Calculated properties

Formula; Symmetry; Case; Method; Average sphere-integrated spin moment magnitude per Mn atom [μ_B]; Average sphere-integrated spin moment magnitude per Sb atom [μ_B]
Ga0.733Mn0.267Sb; F-43m; random alloy; r2SCAN+rVV10; 4.06; 0.07